First-principles data

Calculations on an N dangling bond (backed by three Ga) with added H near the interface of SiO2 on the polar faces of GaN (1.1 Å into the GaN from interface 2, the N face, (000-1), of GaN against SiO2) with HISS (remark: one site in one model; shallow levels aren't counted; a lower structure may be missing) yield a stable charge across the gap of GaN of 0.00 e.